[rigid-ion Morse (force field)] CaO6SrTi2 (P4/mmm): volume = 11.7 A^3/atom